Computed values

r2SCAN meta-GGA run on AuNa2Ag (space group I-4m2, #119) (remark: doubtful: the cell and its end members may not have kept one structure) finished: energy of mixing from AuAg3 and AuNa3 in the I4/mmm structure = -37.84 meV/atom